Crystal  Case  Theory  Remark  Result
GaN in the P63mc structure containing 6.1×10²⁰ sulfur impurities per cubic centimeter on 1.39% of the nitrogen lattice positions  periodic charge-neutral doping, pristine r2SCAN lattice constants, SOC not included  r²SCAN  not checked against measurements  Fermi energy E_F above the conduction-band minimum (CBM) 0.960 eV
hydroxylated (001) face of monoclinic-phase ZrO2 bearing 7.5 bridging OH groups per square nanometer  surface Zr atom (bonded to 7 O; 1.5 Å below the surface's top heavy atom; one of 4 alike)  HSE06 ΔSCF on r²SCAN+rVV10 geometries  its lab check passed, but had no case like this; its calibration, in a metal, may not carry over; less sure for a transition metal in a compound  vacuum-referenced Zr 3d5/2 core-level binding energy calibrated against one experimental peak 186.81 eV